First-principles data

formula; symmetry; case; theory; result
monoclinic Zr₂CoNi; P2₁/m; point defect Al_{Co}, 12.5% Al doping; DFT-LDA; N(E) within ~0.4 eV of E_F 0.811 states/eV per atom
RuPt4Cu2Al; P4/mmm; -; SCAN+rVV10; N(E) within ~0.4 eV of E_F 0.831 states/eV per atom
tetragonal Pd₄NiCu₃; P4/mmm; point defect Cu_{Pd}⁰, supercell of 32 atoms; r2SCAN+rVV10; "N(E) within ~0.4 eV of E_F 0.545 states/eV per atom; DOS spin polarization near E_F -34.51 %; total spin moment m_s of the cell 5.96 μB; largest atomic spin magnetic moment 1.168 μB"
monoclinic La₆As₂SeS₃; C2/m; point defect V_{La}⁰ (next to 2 As, 3 S and 1 Se), supercell of 36 atoms; GGA-PBEsol; N(E) within ~0.4 eV of E_F 0.382 states/eV per atom
γ′-Pt₃Al; -; point defect Ge_{Al}, site fraction 1/8; optB88-vdW; N(E) within ~0.4 eV of E_F 0.593 states/eV per atom
orthorhombic Ti₄GaN₂; Cmcm; point defect O_{N}, 25% O doping; r²SCAN; N(E) within ~0.4 eV of E_F 0.489 states/eV per atom
tetragonal ZrCuSi₂; P4/nmm; -; GGA-PBEsol; N(E) within ~0.4 eV of E_F 0.372 states/eV per atom
tetragonal Zr₂Nb₂CN; P4mm; point defect C_{N}⁰, supercell of 24 atoms; HSE; N(E) within ~0.4 eV of E_F 0.455 states/eV per atom